Relaxed structures from a DFT study of interstitial Si near the interface of SiO2 on Si(001) (model 3)

They can include metastable forms and reference structures, such as a clean host or a free molecule. Learned potentials proposed many of the starting structures, and made any amorphous part.

A periodic cell (H6O69Si134), relaxed in r2SCAN:
209
Lattice="10.8886 0 0 0 10.8886 0 0.5359 0.1607 30.0152" pbc="T T T"
O 2.826 8.213 0.14
O 8.32 2.73 0.238
Si 4.39 4.085 0.626
Si 1.681 7.121 0.61
Si 3.944 9.332 0.62
Si 1.291 1.269 0.675
Si 9.155 9.083 0.738
Si 7.261 1.578 0.768
Si 7.453 7.385 0.758
Si 9.431 3.782 0.864
Si 2.825 5.415 1.83
Si 5.583 8.224 1.929
Si 2.841 0.055 1.953
Si 5.672 2.767 2.046
Si 8.316 5.534 1.966
Si 0.103 8.215 1.967
Si 8.316 10.852 2.067
Si 0.054 2.602 2.155
Si 4.22 6.78 3.238
Si 4.225 1.401 3.32
Si 1.485 4.097 3.291
Si 1.457 9.596 3.328
Si 6.968 4.183 3.379
Si 9.713 6.808 3.364
Si 6.846 9.591 3.381
Si 9.629 1.274 3.501
Si 2.853 8.178 4.606
Si 5.538 0.062 4.741
Si 2.855 2.768 4.668
Si 8.29 2.761 4.725
Si 0.165 5.45 4.706
Si 5.552 5.497 4.698
Si 8.282 8.198 4.661
Si 0.145 10.871 4.799
Si 4.202 4.13 6.048
Si 1.514 6.844 6.029
Si 6.924 6.861 6.041
Si 4.173 9.546 6.028
Si 1.495 1.415 6.06
Si 6.911 1.427 6.079
Si 9.674 4.107 6.06
Si 9.624 9.526 6.084
Si 8.283 0.05 7.417
Si 5.559 2.789 7.418
Si 11.02 2.762 7.429
Si 2.857 5.499 7.413
Si 8.294 5.487 7.374
Si 5.559 8.222 7.397
Si 11.014 8.177 7.398
Si 2.834 10.923 7.391
Si 4.183 1.417 8.732
Si 9.65 6.828 8.747
Si 1.465 9.57 8.747
Si 9.642 1.411 8.787
Si 1.492 4.135 8.767
Si 6.942 4.153 8.754
Si 4.215 6.868 8.778
Si 6.901 9.594 8.765
Si 5.524 0.089 10.096
Si 2.855 2.772 10.115
Si 8.279 2.798 10.133
Si 5.594 5.507 10.118
Si 11.01 5.485 10.111
Si 2.838 8.246 10.118
Si 8.282 8.206 10.073
Si 11.018 10.933 10.119
Si 1.482 6.855 11.449
Si 9.618 9.57 11.428
Si 1.504 1.406 11.475
Si 6.836 1.476 11.454
Si 4.229 4.143 11.46
Si 9.674 4.138 11.495
Si 6.941 6.88 11.478
Si 4.17 9.652 11.48
Si 8.188 10.944 12.688
Si 11.057 2.761 12.819
Si 2.883 5.511 12.783
Si 8.319 5.522 12.837
Si 10.987 8.208 12.775
Si 5.559 8.294 12.766
Si 2.843 0.109 12.924
Si 5.509 2.81 12.919
Si 9.56 1.367 13.992
Si 1.597 4.113 14.149
Si 4.213 6.946 14.101
Si 6.878 9.665 14.14
Si 6.938 4.19 14.207
Si 9.685 6.883 14.206
Si 1.429 9.549 14.154
Si 4.159 1.483 14.396
Si 8.347 2.753 15.438
Si 10.836 10.873 15.383
Si 11.123 5.477 15.473
Si 5.689 5.757 15.459
Si 2.816 8.232 15.502
Si 8.281 8.332 15.453
Si 5.597 0.095 15.639
Si 2.987 3.062 15.786
O 0.822 1.197 16.067
Si 9.898 3.926 16.734
Si 7.273 1.256 16.894
Si 4.244 4.693 16.862
Si 1.787 6.611 16.87
Si 7.002 7.044 16.892
Si 4.149 9.576 16.859
Si 9.375 9.815 16.881
Si 0.63 2.256 17.281
O 2.159 2.822 17.253
Si 9.169 6.139 17.273
O 8.334 0.099 17.406
O 3.043 5.692 17.405
H 3.28 10.447 17.714
O 6.823 2.139 18.206
O 5.113 4.174 18.152
O 1.074 7.196 18.241
Si 5.573 8.396 18.291
O 9.93 9.052 18.256
O 11.09 1.348 18.554
Si 10.597 7.723 18.909
Si 6.307 3.471 18.969
O 9.434 6.442 19.131
O 6.146 9.676 19.191
O 7.513 4.538 19.287
O 4.918 7.378 19.408
Si 10.871 1.225 20.142
Si 8.758 5.196 20.087
H 9.824 4.235 20.322
O 5.743 3.033 20.402
O 10.994 8.105 20.433
O 9.288 1.167 20.528
O 4.683 0.618 20.662
Si 5.721 10.262 20.652
O 0.655 10.733 20.686
O 0.641 2.539 20.775
Si 4.723 7.495 21.014
O 3.223 2.728 21.121
Si 4.706 2.136 21.243
O 1.679 4.861 21.404
O 8.287 5.955 21.419
O 3.196 7.106 21.38
Si 10.905 9.412 21.384
O 7.032 10.846 21.37
O 5.044 9.025 21.461
Si 8.575 0.234 21.654
Si 1.787 3.244 21.651
O 9.338 9.697 21.68
O 5.736 6.494 21.771
Si 2.43 6.001 22.273
Si 7.059 5.921 22.478
O 5.245 2.231 22.773
O 0.76 9.125 22.783
O 6.86 4.379 22.913
O 8.716 0.975 23.075
O 3.563 5.207 23.119
O 1.483 2.811 23.171
O 1.416 6.673 23.33
Si 6.078 3.227 23.743
O 7.453 6.871 23.724
H 1.823 3.317 23.916
Si 0.63 7.964 23.903
O 9.971 7.573 24.122
Si 8.118 1.097 24.565
O 7.102 2.351 24.625
Si 3.877 5.019 24.683
O 5.093 3.975 24.778
Si 8.606 7.117 24.836
O 7.338 10.608 24.936
O 2.552 4.324 25.312
O 4.208 6.452 25.332
O 1.25 8.465 25.297
O 9.361 1.393 25.552
O 8.83 5.69 25.577
H 2.766 10.454 25.701
O 5.559 8.722 25.755
O 8.117 8.267 25.878
Si 6.997 9.441 26.008
O 0.759 2.667 26.228
Si 4.613 7.58 26.425
Si 2.12 9.32 26.369
Si 2.029 3.566 26.644
Si 10.171 2.175 26.704
O 3.268 8.311 26.958
O 9.357 3.525 27.101
Si 9.026 5.114 27.074
O 3.209 2.633 27.218
O 5.395 4.136 27.439
O 1.141 9.89 27.53
O 6.977 10.154 27.465
O 5.427 6.806 27.599
O 5.41 1.428 27.717
O 1.701 4.719 27.712
O 10.249 5.975 27.718
O 10.383 1.108 27.904
O 7.665 5.371 27.895
Si 4.621 2.813 27.98
Si 6.08 5.428 28.153
Si 6.175 0.223 28.495
Si 0.629 5.514 28.615
Si 11.072 10.681 28.57
O 9.957 9.664 29.165
O 1.404 6.754 29.29
H 7.702 7.329 29.338
O 5.101 10.197 29.288
O 7.226 0.935 29.482
O 4.399 3.109 29.562
H 2.309 2.355 29.658
O 10.943 4.469 29.686
O 5.802 5.328 29.749
O 1.009 0.255 29.878

A periodic cell (H6O69Si134, charge +1, net moment 1 μB), relaxed in r2SCAN:
209
Lattice="10.8886 0 0 0 10.8886 0 0.5359 0.1607 30.0152" pbc="T T T"
O 2.816 8.209 0.147
O 8.308 2.726 0.243
Si 4.374 4.081 0.626
Si 1.672 7.117 0.613
Si 3.932 9.329 0.626
Si 1.28 1.264 0.68
Si 9.139 9.076 0.736
Si 7.248 1.575 0.771
Si 7.439 7.379 0.758
Si 9.42 3.78 0.862
Si 2.815 5.412 1.833
Si 5.572 8.219 1.929
Si 2.828 0.049 1.958
Si 5.654 2.759 2.045
Si 8.301 5.528 1.965
Si 0.087 8.209 1.965
Si 8.303 10.845 2.066
Si 0.046 2.604 2.154
Si 4.209 6.774 3.237
Si 4.213 1.392 3.322
Si 1.475 4.094 3.294
Si 1.443 9.586 3.326
Si 6.952 4.175 3.375
Si 9.7 6.8 3.362
Si 6.835 9.583 3.381
Si 9.621 1.267 3.494
Si 2.839 8.168 4.602
Si 5.525 0.052 4.74
Si 2.842 2.758 4.667
Si 8.277 2.75 4.717
Si 0.15 5.442 4.706
Si 5.539 5.487 4.696
Si 8.269 8.188 4.66
Si 0.131 10.861 4.795
Si 4.189 4.12 6.045
Si 1.502 6.835 6.027
Si 6.911 6.848 6.037
Si 4.159 9.534 6.024
Si 1.481 1.403 6.056
Si 6.901 1.415 6.074
Si 9.659 4.093 6.054
Si 9.612 9.516 6.081
Si 11.005 2.748 7.422
Si 5.546 2.775 7.412
Si 2.843 5.487 7.409
Si 8.276 5.468 7.37
Si 5.546 8.208 7.391
Si 11.002 8.166 7.395
Si 2.819 10.909 7.386
Si 8.27 10.927 7.412
Si 4.17 1.401 8.722
Si 9.636 6.808 8.733
Si 1.453 9.558 8.744
Si 9.629 1.397 8.782
Si 1.477 4.119 8.759
Si 6.924 4.134 8.755
Si 4.203 6.854 8.773
Si 6.888 9.579 8.757
Si 5.509 0.071 10.085
Si 2.841 2.755 10.103
Si 8.263 2.777 10.132
Si 5.574 5.489 10.118
Si 10.991 5.466 10.099
Si 2.827 8.23 10.112
Si 8.268 8.183 10.056
Si 11.004 10.92 10.115
Si 1.464 6.835 11.431
Si 9.607 9.541 11.407
Si 1.497 1.391 11.468
Si 6.822 1.447 11.451
Si 4.205 4.122 11.458
Si 9.658 4.119 11.489
Si 6.931 6.862 11.469
Si 4.158 9.637 11.473
Si 8.166 10.89 12.672
Si 11.035 2.734 12.812
Si 2.843 5.485 12.776
Si 8.302 5.502 12.833
Si 10.985 8.196 12.759
Si 5.538 8.264 12.754
Si 2.833 0.093 12.918
Si 5.495 2.79 12.907
Si 9.55 1.305 13.958
Si 4.17 6.928 14.078
Si 1.422 9.532 14.145
Si 6.858 9.619 14.14
Si 1.559 4.087 14.162
Si 6.917 4.178 14.199
Si 9.682 6.871 14.181
Si 4.152 1.466 14.388
Si 8.345 2.713 15.387
Si 5.65 5.754 15.441
Si 8.306 8.313 15.434
Si 10.83 10.843 15.374
Si 11.115 5.487 15.458
Si 2.804 8.218 15.495
Si 5.59 10.965 15.635
Si 2.978 3.039 15.79
O 0.814 1.175 16.054
Si 9.946 3.879 16.662
Si 7.279 1.231 16.876
Si 4.212 4.691 16.864
Si 1.767 6.607 16.861
Si 6.983 7.075 16.862
Si 4.14 9.559 16.855
Si 9.372 9.794 16.88
Si 0.648 2.197 17.294
O 2.168 2.777 17.267
Si 8.052 5.044 17.349
O 3.009 5.681 17.418
O 8.336 10.97 17.408
H 3.283 10.421 17.728
O 6.825 2.121 18.204
O 5.074 4.168 18.183
O 0.973 7.18 18.172
O 9.879 8.954 18.211
Si 5.567 8.412 18.31
O 11.081 1.296 18.553
Si 6.291 3.45 18.93
Si 10.588 7.721 18.987
O 7.606 4.616 19.069
O 9.514 6.485 19.209
O 6.15 9.714 19.158
O 4.946 7.403 19.445
Si 8.861 5.302 20.103
Si 10.938 1.277 20.163
O 5.903 3.13 20.438
H 9.773 4.199 20.359
O 11.097 8.205 20.439
O 4.769 0.726 20.602
O 9.367 1.259 20.589
Si 5.764 10.331 20.621
O 0.765 2.622 20.652
O 0.737 10.815 20.75
O 3.343 2.87 21.045
Si 4.728 7.574 21.051
Si 4.796 2.224 21.233
O 7.099 10.886 21.305
O 1.719 4.939 21.377
O 8.195 5.93 21.393
O 3.2 7.199 21.415
O 5.059 9.118 21.441
Si 10.978 9.486 21.425
Si 1.88 3.323 21.58
Si 8.623 0.291 21.672
O 9.403 9.763 21.682
O 5.717 6.573 21.832
Si 2.446 6.066 22.288
Si 7.029 5.963 22.525
O 5.292 2.265 22.768
O 0.801 9.176 22.831
O 6.829 4.438 22.993
O 8.691 1.011 23.102
O 1.575 2.814 23.073
O 3.57 5.256 23.128
O 1.41 6.709 23.336
O 7.493 6.932 23.718
Si 6.069 3.253 23.797
H 1.842 3.313 23.855
Si 0.651 8.003 23.941
O 9.991 7.618 24.149
Si 8.096 1.109 24.598
O 7.092 2.375 24.671
Si 3.842 5.033 24.7
O 5.032 3.958 24.803
Si 8.626 7.154 24.86
O 7.307 10.621 24.939
O 2.498 4.339 25.286
O 1.281 8.479 25.332
O 4.185 6.451 25.369
O 9.343 1.382 25.58
O 8.825 5.715 25.581
H 2.787 10.475 25.745
O 5.56 8.709 25.757
O 8.127 8.298 25.897
Si 6.984 9.451 26.02
O 0.748 2.654 26.217
Si 2.139 9.34 26.411
Si 4.612 7.583 26.453
Si 2.009 3.568 26.629
Si 10.163 2.176 26.719
O 3.283 8.329 27
O 9.358 3.537 27.094
Si 9.025 5.126 27.076
O 3.21 2.653 27.185
O 5.404 4.139 27.443
O 6.957 10.163 27.472
O 5.434 6.809 27.618
O 1.146 9.907 27.559
O 5.39 1.432 27.722
O 1.685 4.711 27.707
O 10.249 5.988 27.715
O 10.38 1.12 27.926
O 7.669 5.375 27.903
Si 4.609 2.823 27.973
Si 6.084 5.427 28.167
Si 6.154 0.23 28.502
Si 0.622 5.514 28.614
Si 11.058 10.686 28.59
O 9.938 9.661 29.163
O 1.405 6.747 29.29
H 7.688 7.326 29.338
O 5.084 10.2 29.296
O 7.21 0.939 29.485
H 2.294 2.326 29.639
O 4.368 3.122 29.552
O 10.925 4.47 29.681
O 5.804 5.319 29.761
O 0.973 0.246 29.916

A periodic cell (H6O69Si134, charge +1, net moment 1 μB), relaxed in r2SCAN:
209
Lattice="10.8886 0 0 0 10.8886 0 0.5359 0.1607 30.0152" pbc="T T T"
O 2.826 8.216 0.142
O 8.324 2.733 0.237
Si 4.387 4.093 0.63
Si 1.679 7.125 0.609
Si 3.945 9.335 0.62
Si 1.294 1.272 0.678
Si 9.152 9.088 0.736
Si 7.263 1.584 0.767
Si 7.452 7.389 0.755
Si 9.438 3.786 0.854
Si 2.822 5.421 1.833
Si 5.584 8.226 1.927
Si 2.844 0.059 1.953
Si 5.674 2.775 2.046
Si 8.32 5.537 1.959
Si 0.101 8.222 1.964
Si 8.315 10.857 2.067
Si 0.056 2.608 2.155
Si 4.219 6.784 3.236
Si 4.227 1.407 3.318
Si 1.484 4.103 3.293
Si 1.457 9.6 3.325
Si 6.972 4.189 3.375
Si 9.713 6.813 3.36
Si 6.844 9.594 3.379
Si 9.63 1.279 3.498
Si 2.852 8.181 4.602
Si 5.537 0.066 4.739
Si 2.855 2.771 4.665
Si 8.29 2.765 4.722
Si 0.162 5.455 4.706
Si 5.553 5.5 4.694
Si 8.28 8.201 4.657
Si 0.145 10.874 4.796
Si 4.201 4.134 6.044
Si 1.513 6.849 6.027
Si 6.923 6.864 6.037
Si 4.17 9.549 6.024
Si 1.494 1.418 6.056
Si 6.911 1.43 6.075
Si 9.671 4.11 6.058
Si 9.623 9.529 6.079
Si 8.281 0.053 7.412
Si 5.556 2.791 7.413
Si 11.018 2.764 7.424
Si 2.855 5.502 7.408
Si 8.29 5.488 7.372
Si 5.557 8.224 7.391
Si 11.012 8.182 7.395
Si 2.831 10.925 7.387
Si 4.181 1.419 8.726
Si 9.649 6.828 8.741
Si 1.461 9.576 8.743
Si 9.639 1.415 8.782
Si 1.489 4.135 8.761
Si 6.934 4.155 8.752
Si 4.212 6.871 8.772
Si 6.899 9.596 8.758
Si 5.522 0.089 10.088
Si 2.85 2.773 10.109
Si 8.274 2.8 10.126
Si 5.584 5.508 10.118
Si 11.008 5.484 10.105
Si 2.834 8.249 10.11
Si 8.279 8.204 10.063
Si 11.014 10.94 10.117
Si 6.835 1.474 11.446
Si 1.483 6.853 11.439
Si 9.616 9.566 11.416
Si 1.504 1.41 11.475
Si 4.218 4.14 11.461
Si 9.669 4.138 11.489
Si 6.938 6.881 11.47
Si 4.162 9.657 11.471
Si 8.186 10.937 12.675
Si 11.049 2.763 12.821
Si 2.872 5.511 12.79
Si 8.309 5.517 12.831
Si 10.993 8.209 12.76
Si 5.548 8.294 12.751
Si 2.84 0.11 12.922
Si 5.501 2.803 12.91
Si 9.566 1.346 13.982
Si 4.211 6.949 14.097
Si 1.431 9.541 14.147
Si 6.85 9.678 14.12
Si 1.577 4.118 14.166
Si 6.928 4.184 14.195
Si 9.67 6.897 14.181
Si 4.149 1.489 14.394
Si 8.321 2.719 15.407
Si 8.267 8.352 15.405
Si 10.841 10.854 15.381
Si 11.086 5.493 15.486
Si 5.684 5.747 15.453
Si 2.814 8.227 15.502
Si 5.583 0.098 15.642
Si 2.985 3.066 15.796
O 0.842 1.162 16.077
Si 9.916 3.836 16.694
Si 7.267 1.241 16.9
Si 4.24 4.7 16.875
Si 1.781 6.608 16.865
Si 7.006 7.069 16.863
Si 4.156 9.56 16.864
Si 9.357 9.804 16.857
Si 0.663 2.199 17.305
O 2.171 2.802 17.272
Si 8.996 5.877 17.314
O 3.025 5.689 17.419
O 8.33 10.972 17.414
H 3.302 10.408 17.755
O 6.829 2.142 18.201
O 5.129 4.191 18.156
O 1.009 7.178 18.21
O 9.867 8.941 18.196
Si 5.58 8.397 18.317
O 11.103 1.305 18.571
Si 6.312 3.469 18.97
O 9.458 6.38 19.026
Si 10.591 7.718 18.952
O 6.139 9.686 19.2
O 7.546 4.53 19.27
O 4.93 7.372 19.42
Si 8.763 5.194 20.111
Si 10.883 1.205 20.166
O 5.762 3.046 20.405
H 9.836 4.253 20.392
O 9.299 1.153 20.538
O 10.95 8.086 20.465
O 4.696 0.638 20.678
Si 5.718 10.271 20.67
O 0.658 10.703 20.697
O 0.66 2.526 20.772
Si 4.714 7.498 21.029
O 3.24 2.746 21.121
Si 4.722 2.157 21.26
O 1.674 4.859 21.404
O 8.275 6.038 21.372
O 3.185 7.101 21.375
Si 10.9 9.406 21.429
O 7.039 10.837 21.379
O 5.027 9.033 21.461
Si 8.577 0.236 21.677
Si 1.799 3.244 21.657
O 9.338 9.696 21.716
O 5.731 6.505 21.787
Si 2.43 5.994 22.282
Si 7.071 5.952 22.477
O 5.271 2.269 22.781
O 0.777 9.109 22.804
O 6.92 4.394 22.875
O 8.72 0.994 23.082
O 3.57 5.203 23.114
O 1.49 2.802 23.17
O 1.419 6.663 23.341
Si 6.123 3.266 23.739
O 7.472 6.894 23.716
H 1.848 3.285 23.924
Si 0.643 7.95 23.934
O 9.983 7.565 24.134
Si 8.128 1.113 24.579
O 7.133 2.385 24.626
Si 3.895 5.037 24.683
O 5.157 4.048 24.762
Si 8.611 7.128 24.851
O 7.332 10.631 24.936
O 2.592 4.299 25.305
O 4.186 6.48 25.323
O 1.264 8.452 25.32
O 9.375 1.39 25.559
O 8.81 5.699 25.587
O 5.566 8.73 25.745
H 2.759 10.461 25.699
O 8.126 8.291 25.874
Si 6.997 9.458 26.009
O 0.765 2.678 26.217
Si 4.617 7.595 26.423
Si 2.128 9.329 26.385
Si 2.038 3.569 26.644
Si 10.183 2.183 26.708
O 3.285 8.333 26.975
O 9.361 3.53 27.097
Si 9.02 5.116 27.082
O 3.2 2.629 27.237
O 5.379 4.14 27.44
O 1.146 9.898 27.541
O 6.977 10.164 27.465
O 5.437 6.808 27.582
O 5.41 1.434 27.721
O 1.702 4.74 27.688
O 10.243 5.982 27.72
O 10.399 1.122 27.911
O 7.661 5.359 27.907
Si 4.616 2.814 27.991
Si 6.074 5.429 28.153
Si 6.174 0.229 28.499
Si 0.63 5.52 28.608
Si 11.075 10.69 28.579
O 9.953 9.674 29.164
O 1.403 6.758 29.289
H 7.699 7.332 29.335
O 5.102 10.2 29.29
O 7.227 0.939 29.485
O 4.399 3.11 29.573
H 2.307 2.354 29.655
O 10.951 4.464 29.674
O 5.788 5.339 29.747
O 1.006 0.255 29.894

A periodic cell (H6O69Si134, charge +1, net moment 1 μB), relaxed in r2SCAN:
209
Lattice="10.8886 0 0 0 10.8886 0 0.5359 0.1607 30.0152" pbc="T T T"
O 2.822 8.173 0.125
O 8.339 2.7 0.23
Si 1.662 7.092 0.579
Si 3.931 9.302 0.602
Si 1.275 1.258 0.702
Si 4.389 4.099 0.666
Si 7.459 7.348 0.725
Si 9.136 9.071 0.705
Si 7.257 1.572 0.755
Si 9.463 3.754 0.821
Si 2.814 5.408 1.84
Si 2.837 0.015 1.943
Si 8.343 5.502 1.931
Si 0.097 8.198 1.932
Si 5.59 8.19 1.896
Si 8.312 10.828 2.048
Si 5.692 2.759 2.051
Si 0.071 2.606 2.167
Si 4.242 6.747 3.219
Si 4.249 1.357 3.292
Si 1.51 4.072 3.302
Si 9.741 6.768 3.33
Si 1.473 9.542 3.307
Si 7.016 4.146 3.364
Si 6.862 9.543 3.356
Si 9.651 1.233 3.473
Si 2.887 2.715 4.649
Si 2.878 8.13 4.589
Si 8.309 8.147 4.629
Si 8.323 2.709 4.712
Si 0.186 5.416 4.7
Si 5.585 5.45 4.669
Si 5.56 10.902 4.718
Si 0.168 10.819 4.771
Si 1.536 1.346 6.028
Si 9.714 4.044 6.041
Si 4.251 4.066 6.018
Si 1.557 6.788 6.016
Si 6.968 6.796 6.006
Si 4.21 9.485 6.002
Si 6.951 1.36 6.055
Si 9.662 9.461 6.053
Si 8.33 5.415 7.35
Si 0.179 2.686 7.396
Si 5.603 2.719 7.395
Si 2.907 5.425 7.385
Si 0.169 8.116 7.377
Si 5.606 8.149 7.356
Si 2.876 10.853 7.367
Si 8.327 10.866 7.39
Si 4.239 1.332 8.701
Si 1.555 4.037 8.728
Si 6.993 4.069 8.734
Si 9.705 6.742 8.709
Si 4.283 6.783 8.739
Si 1.519 9.496 8.725
Si 6.958 9.5 8.725
Si 9.705 1.323 8.752
Si 8.342 8.113 10.036
Si 2.912 2.674 10.088
Si 8.347 2.704 10.097
Si 0.179 5.381 10.058
Si 5.646 5.417 10.101
Si 2.91 8.154 10.071
Si 0.191 10.854 10.105
Si 5.587 10.874 10.053
Si 6.923 1.348 11.399
Si 4.291 4.028 11.434
Si 1.569 6.732 11.369
Si 7.024 6.774 11.445
Si 9.693 9.456 11.389
Si 4.231 9.556 11.441
Si 1.58 1.312 11.467
Si 9.757 4.026 11.457
Si 11.095 8.077 12.689
Si 5.633 8.186 12.714
Si 8.289 10.839 12.662
Si 0.244 2.667 12.82
Si 5.593 2.662 12.847
Si 2.914 5.378 12.751
Si 8.402 5.4 12.802
Si 2.916 10.883 12.907
Si 9.668 1.241 13.99
Si 4.259 6.833 14.007
Si 7.058 3.992 14.119
Si 9.843 6.727 14.12
Si 1.502 9.394 14.095
Si 6.933 9.567 14.084
Si 1.649 4.013 14.195
Si 4.267 1.367 14.353
Si 5.704 5.509 15.291
Si 8.491 8.263 15.264
Si 8.446 2.606 15.437
Si 2.892 8.086 15.448
Si 10.939 10.709 15.363
Si 0.305 5.376 15.54
Si 5.7 10.889 15.633
Si 3.112 2.927 15.779
O 1.043 0.899 16.094
Si 7.08 6.926 16.366
Si 10.11 3.665 16.703
Si 4.106 9.57 16.755
Si 7.367 1.152 16.93
Si 4.335 4.575 16.872
Si 1.889 6.518 16.886
Si 9.451 9.689 16.855
Si 0.812 2.018 17.248
O 2.337 2.598 17.241
H 3.129 10.533 17.343
O 3.148 5.59 17.395
O 8.398 10.837 17.415
H 9.562 4.094 18.001
O 5.237 4.108 18.144
O 10.029 8.831 18.122
O 6.952 2.087 18.211
O 1.174 7.142 18.21
Si 7.096 7.617 18.482
O 11.194 1.246 18.576
Si 5.127 8.765 18.664
Si 6.434 3.419 18.99
Si 10.729 7.63 18.978
O 7.643 4.501 19.241
O 9.739 6.337 19.157
O 5.446 10.197 19.387
Si 8.213 5.985 19.646
O 4.301 7.808 19.7
Si 10.929 1.323 20.175
O 5.838 2.969 20.409
O 11.142 8.247 20.409
O 9.338 1.27 20.536
O 0.677 2.721 20.647
O 0.711 10.879 20.832
O 3.261 3.116 20.993
Si 5.528 10.523 20.973
O 8.176 6.195 21.247
O 4.501 0.829 21.264
Si 4.536 7.736 21.312
O 7.031 10.978 21.301
Si 4.658 2.431 21.377
Si 10.945 9.505 21.412
O 1.605 5.079 21.481
Si 8.584 0.312 21.623
Si 1.781 3.45 21.573
O 9.349 9.769 21.597
O 5.631 6.62 21.749
O 5.084 9.19 21.791
O 3.07 7.386 21.863
Si 7.034 6.113 22.395
Si 2.315 6.114 22.505
O 6.985 4.563 22.842
O 0.737 9.155 22.827
O 5.098 2.721 22.898
O 8.698 0.989 23.079
O 1.527 2.86 23.05
O 3.483 5.257 23.229
O 1.258 6.672 23.583
O 7.425 7.045 23.652
H 1.995 3.218 23.813
Si 6.167 3.534 23.782
Si 0.557 8.067 24.011
O 9.883 7.771 24.199
Si 8.051 1.17 24.543
O 7.124 2.499 24.558
Si 3.895 5.111 24.777
Si 8.515 7.247 24.838
O 5.347 4.422 24.854
O 7.179 10.728 24.907
O 2.732 4.131 25.343
O 3.948 6.572 25.443
O 1.192 8.621 25.374
O 9.273 1.398 25.574
O 8.745 5.817 25.571
H 2.748 10.586 25.74
O 5.439 8.794 25.762
O 7.986 8.373 25.876
Si 6.869 9.543 25.979
O 0.7 2.658 26.174
Si 2.082 9.473 26.425
Si 4.493 7.683 26.489
Si 1.969 3.539 26.636
Si 10.102 2.22 26.683
O 9.31 3.598 27.024
Si 8.919 5.174 27.046
O 3.205 8.473 27.068
O 3.026 2.605 27.419
O 6.897 10.241 27.436
O 5.154 4.192 27.484
O 1.555 4.811 27.527
O 5.331 6.865 27.622
O 1.112 10.061 27.577
O 5.319 1.481 27.749
O 7.515 5.334 27.818
O 10.095 6.019 27.802
O 10.296 1.208 27.939
Si 4.487 2.828 28.064
Si 5.947 5.456 28.141
Si 6.107 0.272 28.496
Si 0.551 5.522 28.565
Si 10.986 10.78 28.599
O 9.898 9.7 29.141
O 1.374 6.719 29.272
H 7.712 7.268 29.308
O 5.064 10.208 29.288
O 7.177 0.96 29.479
O 10.974 4.404 29.626
H 2.307 2.308 29.672
O 4.374 3.089 29.661
O 5.752 5.346 29.753
O 0.864 0.312 29.959
